Computed values

| Crystal | Symmetry | Case | Method | Result |
|---|---|---|---|---|
| molybdenum disilicide | I4/mmm | (001) cleavage with N replacing Si atoms at the fracture plane, C11b structure, 2.44 N per nm² or 1 per 4 primitive cells of the plane, neutral cell, cut between atomic planes 1.33 Å apart, with Si outermost on both sides, with N on the relaxed surface after cleaving | r2SCAN | Bader charge of N -1.66 e; shortest N-Si distance 1.823 Å; height of N above the outermost host atom -0.86 Å |
| third intermediate in the aqueous cleavage of the Si-O bond of Si(C(CH3)3)(OH)2-OSiH3 (a cluster model of a low-k film or a silane's monolayer) by HF with H3O⁺ | - | 3 further explicit waters, etchant at 1 mol/L, its parts already together, associative path; at this point: adduct | ωB97M-V/SMD//B3LYP-D4 | Si-O Wiberg bond order (bond to the leaving group) 0.32; intrinsic atomic orbital charge on the central Si 1.79 e; intrinsic atomic orbital charge on the leaving O -0.83 e; Si-F Wiberg bond order (new bond) 0.53 |